Computed values

Compound	System	Theory	Remark	Result
H₂O* → OH* + H* on Mo(110) precovered with 6.2 I/nm²	1.12 nm² cell	optB88-vdW//rev-vdW-DF2	the same calculation in rev-vdW-DF2 missed its lab check on clean surfaces' barriers	activation barrier relative to the adsorbed reactant 0.67 eV; activation barrier for the back reaction starting from separately adsorbed products 1.79 eV; TS energy shift, covered minus clean surface, gas-referenced 0.42 eV
reaction Ru(acac)2(CO)2* → Ru(acac)2(CO)* + CO* on Ru(10-15) precovered with 4.1 CH3 per nm²	1.69 nm² cell, acac: acetylacetonate	RPBE//rev-vdW-DF2	the reactant is unbound in this method, so this means little	activation barrier relative to the adsorbed reactant 0.02 eV
reaction Ir(C2H4)2(acac)* → Ir(C2H4)(acac)* + C2H4* on Ir(111) precovered with 7.4 Si per nm²	1.61 nm² cell, acac: acetylacetonate	RPBE//rev-vdW-DF2	the surface itself rearranges	activation barrier relative to the adsorbed reactant 0.91 eV; E_a,app (from the gas-phase reactant) -0.24 eV
reaction Rh(C2H4)2(acac)* → Rh(C2H4)(acac)* + C2H4* on Rh(111) precovered with 5.7 NH per nm²	1.57 nm² cell, acac: acetylacetonate	rev-vdW-DF2	this method missed its lab check on clean surfaces' barriers; the barrier may be far too high, as the path may not begin at the reactant's lowest pose; DFT didn't follow the whole path	activation barrier relative to the adsorbed reactant 1.26 eV